Calculated properties

According to hybrid DFT (HSE06), the (101) surface of Au2SiTe4 (I-42m) (15.6 Å film) has a theoretical energy gap of 0.0 eV.

At the SevenNet-l3i5 (machine-learned potential) level, cubic Sr2NF (strontium nitride fluoride) (Fd-3m) shows a ΔE_f of -1.9 eV atom⁻¹.

At the r²SCAN+SOC level, the (010) face of orthorhombic Mg2La3Pt2AuIn (Amm2) (19.7 Å thin film) (remark: doubtful: it includes the strain energy of another functional's geometry) shows a surface energy γ of 1.2 J m-2.

According to DFT (LDA), a (001) film of TiGa2 (about 12 Å thick) has an E_vac − E_F of 4.3 eV.

According to MS-B86bl, a Cr atom occupying a Mn lattice site (Cr_Mn) in cubic MnAl12 (Im-3) (substitution level 1/4) has a density of states N(E) averaged over approximately E_F ± 0.4 eV of 0.298 states/eV per atom.

At the hybrid DFT (HSE06) level, a vanadium atom occupying a Nb lattice site in trigonal Zr3Ti2NbN6 (P3m1) (substitution level 1/4) (remark: doubtful: the cells may differ in a second way, such as a distortion that only some of them made, so their differences needn't come from the stated change) shows a substitution energy of -0.6 eV.

According to hybrid DFT (HSE06), the (100) face of tetragonal Ni4Cu3Al (I4/mmm) (3.6 Å thin film) has a density of states N(E) averaged over approximately E_F ± 0.2 eV of 0.340 states/eV per atom.

According to DFT (r2SCAN), Zn3Ga2Se6 (R3) has a cell length a of 6.867 Å and a c-axis lattice parameter of 19.36 Å.